According to HSE06, MgSe (10-14) (No. 160) (Se termination above Mg, from the bulk band edges) has an ionization energy of 6.55 eV.

At the DD-RSH-CAM level, the point defect Ti_Mg in MgTi2O2(PO4)2 (No. 14) (remark: further charges may be stable) shows an E(+/2+) - E_VBM of 3.38 eV, an E_CBM - E(+/2+) of 3.76 eV, an E(0/+) - E_VBM of 6.44 eV and an E_CBM - E(0/+) of 0.70 eV.

According to r2SCAN+rVV10 with HSE06 band edges, the point defect N_S in MgHgCd2S4 (No. 121) has a N_unpaired (q = +3) of 2, a N_unpaired (q = +2) of 1, a N_unpaired (q = +1) of 0.00 and a N_unpaired (q = -1) of 0.00.

According to r2SCAN+rVV10 with HSE06 band edges, the point defect C_As in SrCaMgSbAs (No. 36) has an E(-/0) - E_VBM of 0.52 eV and an E_CBM - E(-/0) of 1.04 eV.

At the r2SCAN+rVV10 level, a (1 0 0) slab of michenerite (BiPdTe) (BiTe termination above 2 Pd) shows an outward relaxation of surface Te atoms relative to the slab center of 0.00 Å and an outward relaxation of surface Bi atoms relative to the slab center of -0.06 Å.

At the r²SCAN level, YAlGe (0 0 1) (No. 63) (a half layer of Al termination above YGe) shows an outward relaxation of surface Al atoms relative to the slab center of -0.20 Å.

According to HSE06, the point defect V_O in C6H3Cl2OTl (No. 14) has an E(0/+) - E_VBM of 0.20 eV, an E_CBM - E(0/+) of 3.59 eV, an E(-/0) - E_VBM of 3.42 eV and an E_CBM - E(-/0) of 0.37 eV.

At the r2SCAN with HSE06 band edges level, the point defect N_O in Mg2HfO4 (No. 12) (Wyckoff 4i, x = 0.45, y = 0, z = 0.21, growth conditions giving the defect its lowest formation energy) shows a formation energy at the VBM for charge state +1 of 1.07 eV, a formation energy at the VBM for charge state 0 of 2.08 eV and a formation energy at the VBM for charge state -1 of 4.44 eV.